Calculated properties

zinc-blende indium(III) phosphide, (v(In)–N(P)) defect complex, charge -3, atom: P with 3 In at 2.52 to 2.53 Å, 2.2 Å from the defect / r2SCAN / Bader charge of P (ground state) -0.66 e / change in the Bader charge of P (from the perfect crystal) 0.16 e